Calculated properties

[PBEsol on r2SCAN geometries] hexagonal Pd2Si (P-62m, no. 189), vacancy-mediated germanium diffusion, Pd sublattice, paired with V_Pd, rich limits at the elemental references or the onset of spontaneous vacancy formation, other compounds not considered (remark: the same calculation in r2SCAN missed its lab check; diffusion in real samples may be far faster): activation energy of diffusion with equilibrium vacancies (Pd-rich) = 2.61 eV, activation energy of diffusion with equilibrium vacancies (Si-rich) = 1.46 eV
[DFT (r2SCAN)] CuAl2 (I4/mcm), La migration by the vacancy mechanism, on Al's site, paired with a vacancy of Al, rich limits set by the pure elements or spontaneous vacancies, ignoring other compounds (remark: this method missed its lab check; an upper bound; diffusion in real samples may be far faster): activation energy of diffusion with equilibrium vacancies (Cu-rich) = 1.69 eV, activation energy of diffusion with equilibrium vacancies (Al-rich) = 1.93 eV
[DFT (r2SCAN)] hexagonal MoP (P-6m2, no. 187), vacancy-mediated osmium diffusion, Mo sublattice, paired with V_Mo, rich limits at the elemental references or the onset of spontaneous vacancy formation, other compounds not considered (remark: this method missed its lab check; a structure wasn't relaxed in its final electronic state; diffusion in real samples may be far faster): activation energy of diffusion with equilibrium vacancies (Mo-rich) = 6.03 eV, activation energy of diffusion with equilibrium vacancies (P-rich) = 4.62 eV
[RPBE on r2SCAN geometries] Ni2Al3 (P-3m1), Ti migration by the vacancy mechanism, on Ni's site, paired with a vacancy of Ni, rich limits set by the pure elements or spontaneous vacancies, ignoring other compounds (remark: the same calculation in r2SCAN missed its lab check; an upper bound; diffusion in real samples may be far faster): activation energy of diffusion with equilibrium vacancies (Ni-rich) = 2.91 eV, activation energy of diffusion with equilibrium vacancies (Al-rich) = 1.42 eV
[optB86b-vdW on r2SCAN geometries] V2N (P-31m), Mg migration by the vacancy mechanism, on V's site, paired with a vacancy of V, rich limits set by the pure elements or spontaneous vacancies, ignoring other compounds (remark: the same calculation in r2SCAN missed its lab check; diffusion in real samples may be far faster): activation energy of diffusion with equilibrium vacancies (V-rich) = 5.32 eV, activation energy of diffusion with equilibrium vacancies (N-rich) = 3.68 eV
[RPBE on r2SCAN geometries] tetragonal NbAl3 (I4/mmm, no. 139), vacancy-mediated tantalum diffusion, Al sublattice, paired with V_Al, rich limits at the elemental references or the onset of spontaneous vacancy formation, other compounds not considered (remark: the same calculation in r2SCAN missed its lab check; an upper bound; diffusion in real samples may be far faster): activation energy of diffusion with equilibrium vacancies (Nb-rich) = 2.33 eV, activation energy of diffusion with equilibrium vacancies (Al-rich) = 2.89 eV
[PBEsol on r2SCAN geometries] TiSi (Pnma), Ni migration by the vacancy mechanism, on Si's site, paired with a vacancy of Si, axes b < c < a, rich limits set by the pure elements or spontaneous vacancies, ignoring other compounds (remark: the same calculation in r2SCAN missed its lab check; an upper bound; diffusion in real samples may be far faster): activation energy of diffusion with equilibrium vacancies (Ti-rich) = 3.97 eV, activation energy of diffusion with equilibrium vacancies (Si-rich) = 5.68 eV
[PBEsol on r2SCAN geometries] Ir (Fm-3m), Rh migration by the vacancy mechanism, on Ir's site, paired with a vacancy of Ir (remark: the same calculation in r2SCAN missed its lab check on differences between solutes): activation energy of diffusion with equilibrium vacancies = 4.61 eV, activation energy of diffusion at a fixed vacancy concentration = 2.77 eV
[DFT (r2SCAN)] orthorhombic TiSi2 (Cmcm, no. 63), vacancy-mediated niobium diffusion, replacing titanium, paired with a titanium vacancy, axes a < c < b, rich limits from the pure elements or spontaneous vacancy formation, competing compounds not considered (remark: this method missed its lab check; an upper bound; diffusion in real samples may be far faster): activation energy of diffusion with equilibrium vacancies (Ti-rich) = 8.06 eV, activation energy of diffusion with equilibrium vacancies (Si-rich) = 6.65 eV
[RPBE on r2SCAN geometries] trigonal W2C (P-31m, no. 162), vacancy-mediated iron diffusion, W sublattice, paired with V_W, rich limits at the elemental references or the onset of spontaneous vacancy formation, other compounds not considered (remark: the same calculation in r2SCAN missed its lab check; diffusion in real samples may be far faster): activation energy of diffusion with equilibrium vacancies (W-rich) = 3.79 eV, activation energy of diffusion with equilibrium vacancies (C-rich) = 3.74 eV
[RPBE on r2SCAN geometries] Ti2AlN (P63/mmc), Sb migration by the vacancy mechanism, on Al's site, paired with a vacancy of Al (remark: the same calculation in r2SCAN missed its lab check; diffusion in real samples may be far faster): activation energy of diffusion with equilibrium vacancies (against bulk Al) = 3.30 eV
[DFT (r2SCAN)] cubic RhAl (Pm-3m, no. 221), vacancy-mediated copper diffusion, Al sublattice, paired with V_Al, rich limits at the elemental references or the onset of spontaneous vacancy formation, other compounds not considered (remark: this method missed its lab check; diffusion in real samples may be far faster): activation energy of diffusion with equilibrium vacancies (Rh-rich) = 2.52 eV, activation energy of diffusion with equilibrium vacancies (Al-rich) = 4.30 eV
[RPBE on r2SCAN geometries] cubic HfC (Fm-3m, no. 225), vacancy-mediated aluminum diffusion, C sublattice, paired with V_C, rich limits at the elemental references or the onset of spontaneous vacancy formation, other compounds not considered (remark: the same calculation in r2SCAN missed its lab check; diffusion in real samples may be far faster): activation energy of diffusion with equilibrium vacancies (Hf-rich) = 2.63 eV, activation energy of diffusion with equilibrium vacancies (C-rich) = 3.75 eV
[optB86b-vdW on r2SCAN geometries] RuSi (Pm-3m), Au migration by the vacancy mechanism, on Si's site, paired with a vacancy of Si, rich limits set by the pure elements or spontaneous vacancies, ignoring other compounds (remark: the same calculation in r2SCAN missed its lab check; may not be converged with the cell's size; diffusion in real samples may be far faster): activation energy of diffusion with equilibrium vacancies (Ru-rich) = 2.07 eV, activation energy of diffusion with equilibrium vacancies (Si-rich) = 2.68 eV
[DFT (r2SCAN)] hexagonal TaSi2 (P6222, no. 180), vacancy-mediated rhodium diffusion, Ta sublattice, paired with V_Ta, rich limits at the elemental references or the onset of spontaneous vacancy formation, other compounds not considered (remark: this method missed its lab check; an upper bound; a lower path may be missing; diffusion in real samples may be far faster): activation energy of diffusion with equilibrium vacancies (Ta-rich) = 8.69 eV, activation energy of diffusion with equilibrium vacancies (Si-rich) = 7.31 eV
[optB86b-vdW on r2SCAN geometries] cubic Ag (Fm-3m, no. 225), vacancy-mediated cobalt diffusion, substitutional on the Ag site, paired with V_Ag (remark: the same calculation in r2SCAN missed its lab check on differences between solutes): activation energy of diffusion with equilibrium vacancies = 1.69 eV, activation energy of diffusion at a fixed vacancy concentration = 0.75 eV
[PBEsol on r2SCAN geometries] cubic ZrN (Fm-3m, no. 225), vacancy-mediated potassium diffusion, Zr sublattice, paired with V_Zr, rich limits at the elemental references or the onset of spontaneous vacancy formation, other compounds not considered (remark: the same calculation in r2SCAN missed its lab check; diffusion in real samples may be far faster): activation energy of diffusion with equilibrium vacancies (Zr-rich) = 7.17 eV, activation energy of diffusion with equilibrium vacancies (N-rich) = 4.19 eV
[optB86b-vdW on r2SCAN geometries] orthorhombic RhSi (Pnma, no. 62), vacancy-mediated copper diffusion, Si sublattice, paired with V_Si, lattice parameters b < a < c, rich limits at the elemental references or the onset of spontaneous vacancy formation, other compounds not considered (remark: the same calculation in r2SCAN missed its lab check; diffusion in real samples may be far faster): activation energy of diffusion with equilibrium vacancies (Rh-rich) = 1.83 eV, activation energy of diffusion with equilibrium vacancies (Si-rich) = 3.40 eV
[DFT (r2SCAN)] cubic TiC (Fm-3m, no. 225), vacancy-mediated iridium diffusion, C sublattice, paired with V_C, rich limits at the elemental references or the onset of spontaneous vacancy formation, other compounds not considered (remark: this method missed its lab check; diffusion in real samples may be far faster): activation energy of diffusion with equilibrium vacancies (Ti-rich) = 2.04 eV, activation energy of diffusion with equilibrium vacancies (C-rich) = 2.84 eV
[PBEsol on r2SCAN geometries] ScAl (Pm-3m), Sb migration by the vacancy mechanism, on Al's site, paired with a vacancy of Al, rich limits set by the pure elements or spontaneous vacancies, ignoring other compounds (remark: the same calculation in r2SCAN missed its lab check; the whole cell distorts, so it may depend on the cell's size; an upper bound; diffusion in real samples may be far faster): activation energy of diffusion with equilibrium vacancies (Sc-rich) = 2.79 eV, activation energy of diffusion with equilibrium vacancies (Al-rich) = 3.73 eV
[PBEsol on r2SCAN geometries] Ti3SiC2 (P63/mmc), Sn migration by the vacancy mechanism, on Si's site, paired with a vacancy of Si (remark: the same calculation in r2SCAN missed its lab check; diffusion in real samples may be far faster): activation energy of diffusion with equilibrium vacancies (against bulk Si) = 3.35 eV
[DFT (r2SCAN)] hexagonal Os (P63/mmc, no. 194), vacancy-mediated potassium diffusion, substitutional on the Os site, paired with V_Os (remark: this method missed its lab check on differences between solutes): activation energy of diffusion with equilibrium vacancies = 4.90 eV, activation energy of diffusion at a fixed vacancy concentration = 1.63 eV
[optB86b-vdW on r2SCAN geometries] cubic RuTi (Pm-3m, no. 221), vacancy-mediated nickel diffusion, Ru sublattice, paired with V_Ru, rich limits at the elemental references or the onset of spontaneous vacancy formation, other compounds not considered (remark: the same calculation in r2SCAN missed its lab check; an upper bound; diffusion in real samples may be far faster): activation energy of diffusion with equilibrium vacancies (Ru-rich) = 6.44 eV, activation energy of diffusion with equilibrium vacancies (Ti-rich) = 4.91 eV
[DFT (r2SCAN)] Ni2Si (Pnma), Zr migration by the vacancy mechanism, on Ni's site, paired with a vacancy of Ni, axes b < a < c, rich limits set by the pure elements or spontaneous vacancies, ignoring other compounds (remark: this method missed its lab check; an upper bound; diffusion in real samples may be far faster): activation energy of diffusion with equilibrium vacancies (Ni-rich) = 2.53 eV, activation energy of diffusion with equilibrium vacancies (Si-rich) = 1.74 eV
[PBEsol on r2SCAN geometries] NbSi2 (P6222), Co migration by the vacancy mechanism, on Si's site, paired with a vacancy of Si, rich limits set by the pure elements or spontaneous vacancies, ignoring other compounds (remark: the same calculation in r2SCAN missed its lab check; diffusion in real samples may be far faster): activation energy of diffusion with equilibrium vacancies (Nb-rich) = 2.37 eV, activation energy of diffusion with equilibrium vacancies (Si-rich) = 3.35 eV
[DFT (r2SCAN)] MoC (P-6m2), Ga migration by the vacancy mechanism, on C's site, paired with a vacancy of C, rich limits set by the pure elements or spontaneous vacancies, ignoring other compounds (remark: this method missed its lab check; diffusion in real samples may be far faster): activation energy of diffusion with equilibrium vacancies (Mo-rich) = 3.76 eV, activation energy of diffusion with equilibrium vacancies (C-rich) = 4.19 eV
[PBEsol on r2SCAN geometries] hexagonal NbN (P-6m2, no. 187), vacancy-mediated lanthanum diffusion, Nb sublattice, paired with V_Nb, rich limits at the elemental references or the onset of spontaneous vacancy formation, other compounds not considered (remark: the same calculation in r2SCAN missed its lab check; diffusion in real samples may be far faster): activation energy of diffusion with equilibrium vacancies (Nb-rich) = 5.71 eV, activation energy of diffusion with equilibrium vacancies (N-rich) = 3.05 eV
[optB86b-vdW on r2SCAN geometries] cubic RuAl (Pm-3m, no. 221), vacancy-mediated gold diffusion, from Au_Al plus V_Al, ground-state pair has Au moved to the Ru sublattice, rich-limit chemical potentials from the elements or vanishing vacancy formation energy, competing compounds neglected (remark: the same calculation in r2SCAN missed its lab check; a structure wasn't relaxed in its final electronic state; the lowest pair isn't fully relaxed; a lower, disordered structure isn't counted; an upper bound; the vacancy wasn't relaxed in its final electronic state; diffusion in real samples may be far faster): activation energy of diffusion with equilibrium vacancies (Ru-rich) = 5.33 eV, activation energy of diffusion with equilibrium vacancies (Al-rich) = 6.59 eV
[RPBE on r2SCAN geometries] Mo3Si (Pm-3n), Mn migration by the vacancy mechanism, on Mo's site, paired with a vacancy of Mo, rich limits set by the pure elements or spontaneous vacancies, ignoring other compounds (remark: the same calculation in r2SCAN missed its lab check; an upper bound; diffusion in real samples may be far faster): activation energy of diffusion with equilibrium vacancies (Mo-rich) = 4.24 eV, activation energy of diffusion with equilibrium vacancies (Si-rich) = 3.83 eV
[optB86b-vdW on r2SCAN geometries] hexagonal Re (P63/mmc, no. 194), vacancy-mediated niobium diffusion, substitutional on the Re site, paired with V_Re (remark: the same calculation in r2SCAN missed its lab check on differences between solutes): activation energy of diffusion with equilibrium vacancies = 4.73 eV, activation energy of diffusion at a fixed vacancy concentration = 1.39 eV